DFT results

[r2SCAN] AgIn3 (P-6m2), (11-20) surface, 8.1 Å film: density of states N(E) averaged over approximately EF ± 0.2 eV = 0.434 states/eV per atom
[PBEsol] tetragonal NiRh2O4 (nickel rhodite) (I4_1/amd, No. 141), bromine at the oxygen position (BrO), 1 in 16: density of states N(E) averaged over approximately EF ± 0.4 eV = 0.548 states/eV per atom, spin polarization near the Fermi level = -65.53 %, net μ_spin per cell = 7 μ_B, largest local magnetic moment (spin contribution) = 1.247 μ_B
[HSE06] cubic LaAg4Sn (F-43m, No. 216) (remark: doubtful: it includes the strain energy of another functional's geometry): ΔHf = -0.25 eV/atom
[r²SCAN+D3(BJ)] orthorhombic SnW2MoS8 (Pmm2, No. 25), tantalum at the tungsten position (TaW) (site 1 of 2), 1 in 4: lattice constant a = 3.281 angstrom, unit-cell edge length b = 12.11 angstrom, unit cell dimension c = 5.860 angstrom, average nearest-neighbor distance at the 6-coordinate dopant site = 2.465 angstrom, ΔV/V (per-atom volumes) = 0.750 %
[HSE06] MnNi4Ge, (100) surface slab, about 11 Å thick (on the ordered crystal's own axes), with Fe for the outermost Ni: magnetic moment = 1.55 μB per atom
[r2SCAN] tetragonal Sr2HfSnO6 (I4/m, No. 87), (100) slab, 8.5 Å film: E_vac − E_CBM = 3.21 eV
[HSE06] tetragonal Ca5Zn4Ga (P4/mmm, No. 123), (101) slab, 3.5 Å film (remark: doubtful: it includes the strain energy of another functional's geometry): surface energy per unit area = 0.82 J m-2
[rev-vdW-DF2] orthorhombic Sc2Ru3Al (Cmmm, No. 65), (100) slab, 8.7 Å film (remark: doubtful): density of states N(E) averaged over approximately EF ± 0.2 eV = 0.941 states/eV per atom
[r2SCAN] orthorhombic Cd4ZnS4Te (Imm2, No. 44), (100) slab, 8.3 Å film: ionization potential (IP) = 5.35 eV
[LDA] tetragonal Pd5Ni2 (I4/mmm, No. 139), (100) slab, 6.7 Å film: electron work function = 4.98 eV
[v2-sregTM] rhombohedral Ca4Ga2Al (R-3m, No. 166): density of states N(E) averaged over approximately EF ± 0.2 eV = 0.534 states/eV per atom
[LDA] rhombohedral Ga5N4As (R3m, No. 160), neutral nitrogen vacancy defect (VN) (site 4 of 4), 30-atom cell, from the pure elements (remark: doubtful: it includes the strain energy of another functional's geometry): energy of formation = 1.78 eV
[r2SCAN] tetragonal Ti2Pt2In (P4/mbm, No. 127), (100) slab, 7.4 Å film: surface energy per unit area = 1.97 J m-2
[r2SCAN] Ba2TiMnSe6 (P-3m1) (remark: not the ground state; doubtful: it includes the strain energy of another functional's geometry): ΔHf = -1.52 eV/atom
[r²SCAN+SOC] tetragonal SrCa2Zn2 (I4/mmm, No. 139), (100) slab, 9.8 Å film (remark: doubtful: it includes the strain energy of another functional's geometry): surface energy per unit area = 0.50 J m-2
[PET-OMAD-S (machine-learned potential)] rhombohedral Hf2CSe (R3m, No. 160) (remark: without LO-TO splitting): highest Γ-point phonon frequency = 558 cm⁻¹
[PET-OMat-S (machine-learned potential)] triclinic CuMnGaSe3 (P1, No. 1): cell volume per atom = 23.5 Å3/atom
[HSE06] tetragonal BaRh2P2 (I4/mmm, No. 139), iridium at the rhodium position (IrRh), 1 in 10: substitution energy = 0.28 eV
[LDA] orthorhombic UWB4 (Cmmm, No. 65), strontium at the uranium position (SrU), 1 in 4 (remark: doubtful: it includes the strain energy of another functional's geometry): substitution energy = 1.64 eV
[r2SCAN] Pt2Al3 (P-3m1), Hg substituting for Al (6-fold site), 1 in 18 (remark: doubtful): substitution energy = 2.44 eV
[vdW-DF-C09] InGa2AlP4 (P3m1), neutral P-on-Al antisite, 32-atom cell, from the pure elements (remark: doubtful: it includes the strain energy of another functional's geometry): energy of formation = 2.70 eV
[r2SCAN] chalcostibite copper antimony disulphide, carbon at the sulfur position (CS) (3-fold site), 6.25% C: lattice constant a = 6.061 angstrom, unit-cell edge length b = 3.755 angstrom, unit cell dimension c = 14.50 angstrom
[PET-OMat-S (machine-learned potential)] tetragonal Sc5ZrAu4 (P4/mmm, No. 123), (110) slab, 4.7 Å film: surface energy per unit area = 1.03 J m-2
[r²SCAN-L] rhombohedral Zr3NbCo8 (R3m, No. 160) (remark: doubtful: it includes the strain energy of another functional's geometry): ΔHf = -0.21 eV/atom
[r2SCAN] pyroxene-type iron metagermanate (remark: doubtful): density of states N(E) averaged over approximately EF ± 0.4 eV = 0.145 states/eV per atom
[PET-OMat-S (machine-learned potential)] cubic TaNbVW (F-43m, No. 216), (110) slab, 4.5 Å film: surface energy per unit area = 2.35 J m-2
[MACE-MPA-0 (machine-learned potential)] monoclinic Mg2HfTi3O10 (Cm, No. 8): arithmetic mean of the Voigt and Reuss shear moduli = 68.32 GPa, polycrystalline Young's modulus (Hill) = 177.6 GPa, Hill-averaged Poisson ratio = 0.300
[optB88-vdW] Ni2In-type FeNiGe, (10-10) slab, 10.4 Å film (remark: not the ground state): magnetic moment = 0.83 μB per atom
[r²SCAN-L] trigonal HgGeTe (P3m1, No. 156), neutral mercury vacancy defect (VHg), 27-atom cell, from the pure elements (remark: doubtful: it includes the strain energy of another functional's geometry): energy of formation = 0.10 eV
[r²SCAN+D3(BJ)] TaNbMo2S7Se (Cm): volumetric mass density = 5.606 g/cm³, mean nearest-neighbour (NN) spacing = 2.429 angstrom, lattice constant a = 25.14 angstrom, unit-cell edge length b = 3.274 angstrom, unit cell dimension c = 5.678 angstrom, angle between the a and c axes of the conventional cell = 102.9 deg
[MS-B86bl] grossite monocalcium dialuminate: theoretical largest gap near EF = 4.688 eV, theoretical HOMO-LUMO energy gap ΔEHL = 4.688 eV
[PET-OMat-S (machine-learned potential)] hexagonal Co4Ni3 (P6_3/m, No. 176): bulk elastic modulus = 174 GPa